First-principles data

r2SCAN with spin–orbit coupling predicts that Na2Pt3O8 in C2/m has a magnetic anisotropy constant of 14.6 MJ/m³, a magnetic anisotropy energy of 5.2 meV per magnetic atom and a spin magnetisation of 0.14 T. r2SCAN gives monoclinic cesium fluorochromate (CsCrO3F) in Cc a volume of 19.5 Å³/atom. r2SCAN gives Fe5Co6Ge in Immm a magnetisation of 2.14 T and a spin polarisation at Fermi level of 4 %. r2SCAN+U predicts that trigonal Cu2MnSbO4 in P-3m1 has a states at the Fermi level per eV per atom of its element (Cu 3d) of 0.22, a states at the Fermi level per eV per atom of its element (Mn 3d) of 0.34, a states at the Fermi level per eV per atom of its element (Sb 5s) of 0.21, a states at the Fermi level per eV per atom of its element (Sb 5p) of 0.008 and a states at the Fermi level per eV per atom of its element (O 2p) of 0.26. r2SCAN+rVV10 shifted to the HSE06 gap gives monoclinic Tl3La2AcTe6 in C2/m a refractive index at long wavelengths of 2.82, an electronic permittivity of 7.93, a refractive index at 589 nm of 3.16, a birefringence at long wavelengths of 0.005, a birefringence at 589 nm of 0.024 and an onset of direct absorption at 1 per μm of 2.62 eV. r2SCAN gives orthorhombic EuAuGe in Imm2 a plasma frequency of 2.69 eV, a rms Fermi velocity of 3.73 ×10⁵ m/s, a resistivity times mean free path of 29.5 ×10⁻¹⁶ Ω m², a lowest plasma frequency of 2.50 eV, a highest plasma frequency of 2.90 eV and a resistivity times mean free path along best axis of 24.0 ×10⁻¹⁶ Ω m². r2SCAN+rVV10 gives C8H16CuN8Ni in P-1 a mean spins with what they induce (Cu) of 1 μB. r2SCAN+U gives YUSi2O8 in I-4m2 a mean Bader basin volume (Y) of 11.5 Å³, a mean Bader basin volume (U) of 14.4 Å³, a mean Bader basin volume (Si) of 2.8 Å³ and a mean Bader basin volume (O) of 14.3 Å³. r2SCAN shifted to the HSE06 gap gives BaCu2Se2 in P-3m1 a refractive index at long wavelengths of 2.82, an electronic permittivity of 7.97, a refractive index at 589 nm of 3.29, a birefringence at long wavelengths of 0.099, a birefringence at 589 nm of 0.281 and an onset of direct absorption at 1 per μm of 1.68 eV. r2SCAN predicts that tetragonal Ni4ZnAl5 in P4/mmm has a plasma frequency of 5.82 eV, a rms Fermi velocity of 7.30 ×10⁵ m/s, a resistivity times mean free path of 11.0 ×10⁻¹⁶ Ω m², a lowest plasma frequency of 5.32 eV, a highest plasma frequency of 6.05 eV and a resistivity times mean free path along best axis of 10.1 ×10⁻¹⁶ Ω m². r2SCAN predicts that tetragonal Sc6InAl in P4/mmm has a permittivity at 633 nm (ε1) of -7.3 and a permittivity at 633 nm (ε2) of 16. r2SCAN predicts that triclinic bismuth oxide (Bi2O3) in P1 has a mean Bader basin volume (Bi) of 20.9 Å³ and a mean Bader basin volume (O) of 15.0 Å³. r2SCAN gives orthorhombic Ti2AuIn in Pmmn a states at Fermi level with spin-orbit coupling of 0.46 per eV per atom. r2SCAN predicts that monoclinic Hf2V3P2 in C2/m has a bulk modulus of 179 GPa. r2SCAN gives hexagonal Dy3Mn3Ga2Si in P-62m a mean Bader basin volume (Dy) of 17.6 Å³, a mean Bader basin volume (Mn) of 17.3 Å³, a mean Bader basin volume (Ga) of 25.6 Å³ and a mean Bader basin volume (Si) of 23.7 Å³. r2SCAN+rVV10 gives rhombohedral CrZr3Te8 in R-3m a mean Bader basin volume (Cr) of 12.5 Å³, a mean Bader basin volume (Zr) of 14.8 Å³ and a mean Bader basin volume (Te) of 39.0 Å³.